{"compound": "single hafnium adatom on suspended monolayer PtSe2 (1T polytype) without defects", "method": "rev-vdW-DF2 on r2SCAN+rVV10 geometries", "remark": "the same calculation in r2SCAN+rVV10 missed its lab check", "binding energy at the most stable site, relative to the free atom (positive = bound) [eV]": 7.52}
{"compound": "Si solute at the Σ3 (111)[1-10] STGB in fcc Cu", "system": "replacing Cu at the grain-boundary plane, solute density 1/0.66 nm⁻²", "method": "r2SCAN meta-GGA", "remark": "this method missed its lab check", "ΔE_seg (bulk Cu substitutional reference, negative = exothermic segregation) [eV]": -0.02}
{"compound": "the gas-phase ion-pair formation e⁻ + CrO2HEt → CrO2Et⁺ + H⁻ + e⁻", "method": "CCSD(T)//ωB97X-D3(BJ)", "remark": "not checked against measurements; some of this molecule's thresholds have a large triples correction", "thermochemical threshold at 0 K [eV]": 10.49}
{"compound": "Ru2Si", "space_group": "Pnma", "system": "Ru–Si vacancy pair", "method": "DFT (PBEsol)", "remark": "not checked against measurements; its lowest form is 2 × Ru vacancy plus Ru on Si's site", "complex binding energy (positive means attraction) for 2 × Ru vacancy and Ru on Si's site [eV]": 0.61}
{"compound": "wet chemical oxidation of the Ge-Si bond in SiGe (cluster model Ge(SiH3)2F-SiH3) by HO2⁻ in water", "system": "3 extra explicit H2O, [etchant] = 1 M, multistep oxidation, not the lowest path found", "method": "r2SCAN-D4/SMD//B3LYP-D4", "remark": "this method missed its lab check; rough, as a constrained structure stands in for a saddle; ωB97M-V's barriers for Ge and SiGe are far above those from measured etch rates", "effective activation Gibbs energy at 25 °C (maximum rise above the lowest preceding minimum, reactants included) [kJ/mol]": 26.3}
{"compound": "m-HfO2", "system": "Os substitutional on Hf (Os_{Hf}), net magnetization 2 μB (q = 0), 1 μB (q = -1)", "method": "HISS + one-dimensional multiphonon theory with HSE06 coupling", "remark": "such values missed their lab check badly, and real capture can be far faster", "direct NMP electron capture cross section, 300 K, charge state 0 [cm²]": 5e-21}
{"compound": "single S_Al defect 2.8 Å beneath the Al-terminated RuAl(100) surface", "method": "BEEF-vdW on rescaled rev-vdW-DF2 geometries", "remark": "the same calculation in rev-vdW-DF2 missed its lab check on pure metals", "incorporation energy of S in place of Al (vs. gaseous H2S less H2 for S, crystalline Al for the removed atom) [eV]": 2.09, "segregation energy E_seg with respect to the same type of site at a depth of 5.8 Å (negative if this site is favoured) [eV]": 0.39}
{"compound": "reaction TiCl4(g) + 4 SiH2Cl2(g) → TiSi2(s) + 2 SiCl2(g) + 8 HCl(g)", "method": "RPBE//rev-vdW-DF2", "remark": "this method missed its lab check, putting depositions too far uphill", "electronic energy change of the reaction, ΔE [eV]": 8.63, "reaction Gibbs energy at 200 °C with all gaseous species at partial pressures of 1 bar [eV]": 5.30, "reaction Gibbs energy at 300 °C with all gaseous species at partial pressures of 1 bar [eV]": 4.66, "reaction Gibbs energy at 400 °C with all gaseous species at partial pressures of 1 bar [eV]": 4.01}
{"compound": "B-Ta2O5", "space_group": "C2/c", "system": "Ga substitutional on Ta (Ga_{Ta})", "method": "r2SCAN with HSE06 band edges", "zero-phonon energy for electron capture at a centre of charge -1 [eV]": 3.51, "Franck–Condon relaxation energy on electron trapping by the -1 charge state [eV]": 1.48, "mean phonon energy of the q → q − 1 electron-capture transition with q = -1 [meV]": 52, "lower bound on the electron–phonon coupling strength (Huang–Rhys S) for electron capture at defect charge -1": 28.2, "classical barrier for nonradiative electron capture in the -1 charge state [eV]": 0.70, "300 K emission peak width (FWHM) for capture of a CBM electron by the -1 charge state [eV]": 0.75}
{"compound": "NH adsorbed on the clean Ir(111) surface", "system": "molecularly adsorbed at 0.98 per nm²", "method": "r2SCAN+rVV10", "minimum N-Ir distance between adsorbate N and surface Ir [angstrom]": 2.00, "largest N-H bond length change upon adsorption [angstrom]": -0.024}
{"compound": "cyclo[CH(O)CH2CHCHCHCH]* + * → cyclo[CH(O)CHCHCHCHCH]* + H* over Rh(111)", "method": "r2SCAN+rVV10//rev-vdW-DF2", "remark": "not checked against measurements; the slab's lower magnetic state isn't used", "energy of reaction with all species adsorbed separately [eV]": -0.57}
{"compound": "AlN(0001) with NH3 adsorbed on a quarter of the first-layer Al atoms and NH2 on all the others", "system": "F atom (in CHF2; bonded to C; accepting 2 H bonds from N; one of 2 alike) of reacted CF2 (turned into CHF2 (with H from the slab, on N)), adsorbate coverage of 1.00 per nm²", "method": "HSE06 ΔSCF on r2SCAN+rVV10 geometries", "remark": "its lab check passed, but had no case like this; the slab has an unscreened polarization field; the slab's own field lowers the top's lines by roughly 0.55 eV against the substrate's; other products may be lower", "F 1s core ionization energy (relative to the vacuum level of the surface with no adsorbate, calibrated using one experimental peak) [eV]": 690.32}
{"compound": "gas-phase reaction HfI4 + Si(NH2)(OSiH3)3 → Hf(NHSi(OSiH3)3)I3 + HI", "system": "second reactant: a molecular model of an amino group on oxide; surface modeled: silicon oxynitride", "method": "transition-state theory with Eckart tunneling on ωB97M-V//ωB97X-D3(BJ)", "remark": "not checked against measurements; the pair has a much lower bound form, so the molecule may stay on the site instead; another of the model's groups binds in the highest saddle, which may lie too low", "log10 of the fraction of collisions leading to reaction at 100 °C (high-pressure limit)": -9.6, "log10 of the fraction of collisions leading to reaction at 200 °C (high-pressure limit)": -9.3, "log10 of the fraction of collisions leading to reaction at 300 °C (high-pressure limit)": -9.0, "log10 of the fraction of collisions leading to reaction at 400 °C (high-pressure limit)": -8.7}
{"compound": "zinc-blende InP", "space_group": "F-43m", "system": "Sn substitutional on P (Sn_{P}), charge state -1, free-carrier scattering neglected, defect concentration 1 × 10²⁰ cm⁻³", "method": "PBEsol (partly with r2SCAN force constants) + T-matrix and Boltzmann transport", "remark": "the same calculation in r2SCAN missed its lab check on dopants that give free carriers; the defect's scattering is probably a little low", "thermal conductivity (lattice part, 200 K) [W/(m·K)]": 29.9, "thermal conductivity (lattice part, 400 K) [W/(m·K)]": 16.2, "thermal conductivity (lattice part, 600 K) [W/(m·K)]": 10.9}
{"compound": "L12 ZrPt3", "method": "r2SCAN + Boltzmann transport with electron-phonon scattering", "remark": "this method missed its lab check", "intrinsic (phonon-limited) resistivity ρ at 295 K [μΩ-cm]": 10.9, "carrier mean free path of the electrons at 295 K, as the ρλ product over the electron-phonon resistivity [nm]": 57.1}
{"compound": "HfCo3B2", "space_group": "P6/mmm", "system": "r2SCAN-relaxed structure", "method": "HSE06 hybrid DFT", "remark": "the lattice has imaginary phonons at 295 K in one or more functionals", "a-axis ρ₀λ figure of merit in the constant-mean-free-path approximation [×10⁻¹⁶ Ω m²]": 27.2, "(ρ₀λ)_c, constant mean free path [×10⁻¹⁶ Ω m²]": 6.11, "ρλ product (constant mean free path, from the direction-averaged conductivity) [×10⁻¹⁶ Ω m²]": 12.6}
{"compound": "CsCl-type RhAl(110) / 4 atomic planes of rock-salt TiN(001) / CsCl-type RhAl(110) junction", "system": "written from the bottom layer up, lattice-matched with 7:10:7 surface cells, strains up to 1%, close-packed rows misoriented by 9° at the lower interface and 9° at the upper", "method": "LAK + Landauer transport", "remark": "the same calculation in r2SCAN missed its lab check on sharp joins of pure metals; an idealized interface", "resistance-area product [fΩ m²]": 7.29, "electron reflection coefficient R (mean) [%]": 74.0, "Landauer conductance per unit area [×10¹⁵ S/m²]": 0.1014}
{"compound": "ligand substitution [La(H2O)9]³⁺ + C5H7O2⁻ → [La(C5H7O2)(H2O)7]²⁺ + 2 H2O in water", "system": "ligand, in any protonation state: acetylacetonate", "method": "r2SCAN-D4/SMD//B3LYP-D4 with 12 explicit outer waters", "remark": "the same calculation in ωB97M-V/SMD missed its lab check; the method's mean absolute error on like measurements is 1.9 log units", "log₁₀ K_bind (25 °C)": 8.5}
{"compound": "amorphous Si4O5N2", "system": "reaction Si-N + HF → Si-F + H-N of one molecule with one Si-N bond, at one 1.73 Å bond picked as typical, with the attacked Si bonded to 2 O and 2 N, and the leaving N to 3 Si at angles of 131° and 131° to the bond", "method": "transition-state theory on r2SCAN+rVV10", "remark": "not checked against measurements; a learned potential made the glass; may be several orders of magnitude too high; the highest of 2 saddles; rough, as the saddle's unstable mode wasn't resolved; the attacked bond doesn't fully break; a higher saddle may lie on the way; no tunnelling or back reaction", "decadic logarithm of the rate coefficient in s⁻¹ for a molecule in the site neighbouring the bond at 25 °C": -9.9, "base-10 logarithm of the per-bond reaction rate in s⁻¹ under equilibrium with the gas phase (p = 1 bar, T = 25 °C)": -9.9}
{"compound": "Si_Ga near the a-HfO2/a-InGaZnO4 interface", "system": "z = 2.8 Å into amorphous InGaZnO4, with z = 0 at interface 1", "method": "TASK", "remark": "one site in one model; shallow levels aren't counted", "thermodynamically stable charge state for all Fermi levels in the gap of amorphous InGaZnO4 [e]": 1}
{"compound": "gas-phase ligand exchange Pt(CH3)2(cod) + SiH2Cl2 → Pt(CH3)(cod)Cl + SiH2ClCH3", "system": "cod: 1,5-cyclooctadiene", "method": "PW6B95-D3(BJ)//ωB97X-D3(BJ)", "remark": "not checked against measurements; part of the path wasn't followed, so the barrier may be higher", "enthalpy of the singlet transition state relative to the separated reactants at 298 K [kJ/mol]": 102.0}
{"compound": "gas-phase reaction WF6 → WF5 + F", "method": "optB88-vdW//PBE0-D3(BJ)", "reaction enthalpy at 298 K [kJ/mol]": 542.0}
{"compound": "single F_Si defect 4.5 Å beneath the Si-terminated CoSi2(111) surface", "system": "F shifts off the site during geometry optimization", "method": "RPBE on rescaled rev-vdW-DF2 geometries", "remark": "the same calculation in rev-vdW-DF2 missed its lab check on pure metals; the thin clean slab is slightly more stable with its upper planes slid", "F_Si defect formation energy with chemical potentials fixed by gas-phase HF minus ½ H2 for F and the elemental solid for Si [eV]": 2.93, "segregation energy E_seg with respect to the same type of site at a depth of 6.1 Å (negative if this site is favoured) [eV]": -0.14}
{"compound": "a-InGaZnO4 at a low density of 5.53 g/cm³", "system": "O atom (bonded to 1 In, 1 Ga and 2 Zn at 1.85 to 2.18 Å), quenched structure 8, no defects", "method": "LAK on r2SCAN geometries", "remark": "such values missed their lab check; a learned potential made the glass", "C_Q (e²qQ/h) of ¹⁷O [MHz]": 2.10}
{"compound": "atomic O adsorbed on Ru(0001) precovered with 3.9 CO per nm²", "system": "1.02 nm² cell", "method": "optB88-vdW//rev-vdW-DF2", "remark": "the same calculation in rev-vdW-DF2 missed its lab check on clean surfaces", "formation energy with H2O(g) and H2(g) as reference states [eV]": -0.59, "weakening of adsorption relative to the clean surface (positive if weaker) [eV]": 0.10}
{"compound": "diffusion of the Sc vacancy in bulk Al3Sc", "method": "rev-vdW-DF2", "remark": "the same calculation in r2SCAN missed its lab check", "activation energy for migration [eV]": 3.38}
{"compound": "amorphous multicomponent oxide with In, Ga and Zn cations in a mole ratio of 1:3:2", "system": "H atom (neighbours In at 1.82 Å (which has 4 O); nearest O at 2.70 and 2.73 Å) at interstitial H (charge -1; as H on metal; nearest metals In at 1.8 Å, Ga at 2.7 Å, Ga at 2.7 Å, Zn at 2.8 Å and Zn at 2.9 Å)", "method": "HSE06 on r2SCAN geometries", "remark": "such values missed their lab check, which had only other elements; a learned potential made the glass; usually not the lowest form at this charge", "²H quadrupole coupling constant C_Q [MHz]": 0.046, "EFG tensor asymmetry": 0.01}
{"compound": "clean tungsten (110) surface", "system": "methoxo(methyl)bis(methylcyclopentadienyl)hafnium adsorbed on a full inhibitor layer of butanethiol (bound by BuSH → C4H9* + S* + ½ H2; 2.7 per nm²), 1.48 nm² periodic slab model", "method": "transition-state theory on optB88-vdW//r2SCAN+rVV10", "remark": "not checked against measurements; with estimated vibrations", "Arrhenius activation energy of molecular desorption at 250 °C [eV]": 1.01, "log10[k_des,mol (s⁻¹)] at 150 °C": 6.7, "log10[k_des,mol (s⁻¹)] at 250 °C": 9.0, "log10[k_des,mol (s⁻¹)] at 350 °C": 10.5}
{"compound": "the gas-phase dissociative ionization e⁻ + ScCl3(CO) → ScCl2(CO) + Cl⁺ + 2 e⁻", "method": "CCSD(T)//ωB97X-D3(BJ)", "remark": "not checked against measurements", "thermochemical threshold at 0 K [eV]": 17.99}
{"compound": "Ge", "space_group": "Fd-3m", "system": "P on Ge's site at the Lomer edge dislocation, Burgers vector 1/2⟨110⟩, line along ⟨110⟩, glide plane (001), core structure: 5/7 ring, one defect per 16.1 Å of line", "method": "r2SCAN meta-GGA", "remark": "the crystal between the cell's cores is strongly sheared", "distance between P and its closest neighboring atom at the core, charge +1 [angstrom]": 2.32, "Löwdin atomic charge of P at the dislocation core (defect charge state +1) [e]": 0.10, "distance of the lowest-energy site from the dislocation core centre, charge state +1 [angstrom]": 4.5, "excess Voronoi volume, in the undecorated dislocation core, of the lowest-energy site for defect charge +1 [%]": -10.7}
{"compound": "regular Zn–O bond near the interface between amorphous In3GaZn2O8 and amorphous HfO2 on top of it", "system": "0.9 Å into the amorphous HfO2 from interface 1, total charge 0, reaction: Zn-O + H2 → Zn-H + H-O", "method": "r2SCAN + transition-state theory with a kT/h prefactor", "remark": "one path at one site in one model; the bonds that change differ from those named; not checked against measurements", "log₁₀ of the forward reaction rate (s⁻¹) including zero-point energy at 125 °C": 0.7, "log₁₀ of the forward reaction rate (s⁻¹) including zero-point energy at 400 °C": 5.9, "log10(k_reverse [s⁻¹]) at 125 °C, incl. ZPE": 4.2, "log10(k_reverse [s⁻¹]) at 400 °C, incl. ZPE": 8.0}
{"compound": "β-Si3N4(0001) (6.0 NH2/nm², 6.0 NH/nm²) after uptake of 2.7 HF/nm²", "system": "in-plane supercell area: 1.50 nm2", "method": "r2SCAN+rVV10", "mean Bader charge before modification of surface N bonded to 1 H of the added atoms [e]": -1.57, "⟨q_Bader⟩ after modification, surface N coordinated by 1 added H [e]": -1.34}